Computed values

Compound & Symmetry & Theory & Result \\
\hline
In₃CuLi₅ & P3m1 & r²SCAN & mass density 4.70 g/cm^3; formation energy with respect to competing phases 28 meV/atom; energy of cohesion 2.41 eV atom⁻¹; DOS at EF 0.29 per eV per atom \\
Sc₃ErO₆ & Ia3̄ & r²SCAN & mass density 5.30 g/cm^3; formation energy with respect to competing phases 25 meV/atom \\